Computed values

crystal; symmetry; case; method; result
CuZn3RhO5; P3m1; temperature: 300; r2SCAN; "largest principal value of the r2SCAN BTE lattice thermal conductivity tensor at room temperature 30.73 W/(m K); isotropic average of the lattice thermal conductivity tensor at room temperature without isotopic disorder (phonon Boltzmann equation, r2SCAN meta-GGA) 25.16 W/(m K); four-phonon scattering fraction for heat-carrying modes at room temperature from the Boltzmann transport equation with r2SCAN 11 %; mean free path above which phonons carry half of the heat at room temperature (Boltzmann transport, r²SCAN) 63.2 nm; relative increase in r²SCAN κ_lat at room temperature on removing phonon-isotope scattering 5.2 %"
Rb2InAlAs4; P42/m; -; r²SCAN+rVV10; "crystallographic density Dx 4.37 g/cc; E_hull (compound itself excluded from the hull) 11 meV/atom; cohesive energy 3.08 eV/atom"
CsSb3Te2; Cm; -; r²SCAN+rVV10; "crystallographic density Dx 5.71 g/cc; cohesive energy 2.71 eV/atom"
NaCa3Cu2O6; Cm; wavelength: 800, thickness: 10; PBEsol, from the optical spectrum; plasma frequency ωp of the free electrons 2.81 eV